Computed values

| Crystal | Space group | Theory | Remark | Theoretical band gap [eV] |
|---|---|---|---|---|
| ReS₆Ta₃ | P6₃22, #182 | r²SCAN | - | 0.00 |
| Ba₁₀I₈O₁₅Tb₆ | Pmmm, #47 | HSE06 | 4f levels left out | 4.10 |
| Rb2CdSnO4 | I-4 | DD-r²SCANH with spin-orbit coupling | - | 4.61 |
| Ba₂CoSe₆Ta | Pnnm, #58 | HSE06 | - | 0.55 |
| CsCuTe | P6₃/mmc, #194 | HSE06 | - | 1.49 |
| Ga₂O₇Si₂ | C2/m, #12 | r²SCAN | - | 4.56 |
| ordered Sc₀.₂₅Ga₀.₇₅N | Pm-3m, #221 | r²SCAN | - | 0.54 |
| Cs₃F₂KO₆V₂ | P-3m1, #164 | r²SCAN+rVV10 | - | 4.19 |
| LiScPN3 | Cc | HSE06 | - | 3.42 |
| GeHSi₂ | P-3m1, #164 | r²SCAN+rVV10 | - | 0.84 |
| FeVF6 | P21/c | r²SCAN+U | - | 1.44 |
| AgGa₂NaTe₄ | I-4m2, #119 | HSEsol | - | 0.78 |